First-principles data

compound  case  functional  remark  ΔrG(25 °C) [kJ/mol]
aq. reaction producing Si(OH)₃(CH₂CH₂CH₃) + SiH₃(OH) from Si(OH)₂(OSiH₃)(CH₂CH₂CH₃) + H₂O  solutes in molecular (undissociated) form, 1 M in pure water, implicit solvation only  ωB97M-V/C-PCM//B3LYP-D4  checked against only a few measurements  7.3